Q: What does LAK on r2SCAN geometries give for a Zn atom (neighbours O at 1.92, 1.92, 1.95 and 2.11 Å; H at 1.70 Å; nearest metal Ga at 2.74 Å; 1.7 Å from the defect) at interstitial H (charge 0; as H on metal; nearest metals Zn at 1.7 Å, Ga at 2.4 Å, Zn at 2.5 Å, Ga at 2.8 Å and In at 3.0 Å) in amorphous InGaZnO4 (cooled at 270 K/ps) (remark: a learned potential made the glass; the structure isn't a minimum in HSE06; the isotropic part lacks core polarization; this form is never the stable one in HSE06)?
A: The contact hyperfine coupling to the Zn-67 nucleus is -52.4 MHz, the ⁶⁷Zn hyperfine coupling Axx (smallest-magnitude principal value) is -36.5 MHz, the ⁶⁷Zn hyperfine principal value (intermediate in magnitude) is -47.7 MHz and the largest-magnitude principal component of the zinc-67 hyperfine interaction is -72.9 MHz.

Q: What does LAK on r2SCAN geometries give for a Zn atom (neighbours O at 1.94, 1.96, 2.01 and 2.17 Å; H at 1.83 Å; nearest metal Zn at 2.67 Å; 1.83 Å from the defect) at interstitial H (charge 0; as H on metal; nearest metals Zn at 1.8 Å, Zn at 1.8 Å, Ga at 2.5 Å, Zn at 2.9 Å and Zn at 3.0 Å) in amorphous InGaZnO_x (In/Ga/Zn molar ratio 1/1/2) (remark: a learned potential made the glass; the structure isn't a minimum in HSE06; the isotropic part lacks core polarization; this form is never the stable one in HSE06)?
A: The contact hyperfine coupling to the Zn-67 nucleus is -51.5 MHz, the ⁶⁷Zn hyperfine coupling Axx (smallest-magnitude principal value) is -37.9 MHz, the ⁶⁷Zn hyperfine principal value (intermediate in magnitude) is -51.5 MHz and the largest-magnitude principal component of the zinc-67 hyperfine interaction is -65.2 MHz.